Simulation summary

| Formula | System | Functional | Remark | Transition level above valence band of β-Ga2O3 (+3/+2) [eV] | Transition level above valence band of β-Ga2O3 (+2/+1) [eV] |
|---|---|---|---|---|---|
| oxygen vacancy with an added hydrogen atom near the interface of amorphous Al2O3 deposited on β-Ga2O3(-201) | 3.3 Å deep, β-Ga2O3 side of interface 1 | HISS | one site in one model; a metastable level in HSE06; the passivant doesn't stay bonded at the defect; the same calculation in HSE06 missed its lab check | 3.72 | 1.78 |